Computed values

RbZnCO3F in P-6m2
functional: r²SCAN
mean atomic volume: 13.3 Å^3/atom

TiMo2Co in Imm2, spins parallel
functional: LDA
calculated band gap: 0.00 eV

SnCdSSe in P2/m, -2.4% biaxial strain in the (001) plane, other dimensions held
functional: GGA-PBEsol
E(ε) − E(0): 13.19 meV atom⁻¹
mean biaxial stress (tension positive): -3.842 GPa

CClN in I4mm, at 3 GPa
functional: r²SCAN
electron effective mass: 1.11 mₑ

BaCaCdP2 (barium calcium cadmium phosphide) in Cmc2_1
functional: SG4
ΔE_f: -0.93 eV atom⁻¹

Ta-Rh compound TaRh in P4/nmm
functional: PET-OMat-S (machine-learned potential)
bulk modulus B: 206 GPa

Ca3Sc2O6 (calcium scandium oxide) in I4/mmm, on the lattice of Ca3Al2O6
functional: DD-r²SCANH
calculated band gap: 5.64 eV

Li2ZnSiS2Te2 in C2
functional: GGA-PBEsol
elastic Debye temperature θ_D: 239.6 K